Calculated properties

Calculations on tetragonal AlFeV (I4mm) with r2SCAN yield a states at the Fermi level of 0.72 per eV per atom.
With r²SCAN shifted to the HSE06 gap, we obtain for La2InSbO7 (Imma) a refractive index at long wavelengths of 1.98, an electronic permittivity of 3.93, a refractive index at 589 nm of 2.02, a birefringence at long wavelengths of 0.001, a birefringence at 589 nm of 0.002 and a Abbe number of 37.
With r²SCAN+U, we obtain for monoclinic FeNpO$_{4}$ (P2$_{1}$/c) a mean Bader basin volume (Fe) of 9.7 Å³, a mean Bader basin volume (Np) of 14.1 Å³ and a mean Bader basin volume (O) of 13.5 Å³.
With HSE06, we obtain for orthorhombic C$_{12}$H$_{8}$N$_{2}$O$_{6}$S (Pmn2$_{1}$) a computed band gap of 3.93 eV.